Compound, Symmetry, Case, Functional, Calculated band-gap energy [eV], experiment
PdRhH4, P4/mmm, -, r2SCAN, 0.00, -
Zn2H3(BF4), Cm, -, DD-RSH-CAM with spin-orbit coupling, 8.53, -
zinc-blende AlP, F-43m, -, GW (G0W0@r²SCAN), 2.72, "band gap 2.45 eV (zincblende, 298 K, indirect)"
PbBrCl3, P21/m, -, HSE06, 2.98, -
ZnI2, I-42d, start: r²SCAN, GW (G0W0@r²SCAN), 4.75, ZnI2 (I41/acd): band gap 4.75 eV
PdKCsC2, P3m1, -, r2SCAN, 1.80, -
Sn2SeCl2, P-3m1, -, HSE06, 1.50, -
Sn4Hg6K3F23, C2/m, -, HSE06, 3.47, -
InNaRb2O3, Cmme, -, HSE06, 3.23, -
Zn3YN3, P63/mmc, -, HSE06, 1.83, -
Li4Ge4Te3Se3, Cm, -, r²SCAN+rVV10, 0.99, -
BaCN2, R3m, -, HSE06, 4.12, -